## monoclinic ZrO2, Si at the Zr position neighboring Si at the Zr position, charge -1, spin 1/2, about C1 symmetry, nucleus: Zr with 7 O at 2.08 to 2.46 Å, with the most spin
DD-PBE0 on HSE06 geometries results
remark: hardly checked against measurements for such a metal; this charge is never the stable one; much of the isotropic part may be the PAW potential's error; the isotropic part is numerically unsure by about 3 MHz; the orbital term is left out, and may be large; the isotropic part lacks core polarization
isotropic ⁹¹Zr HFCC: 58.8 MHz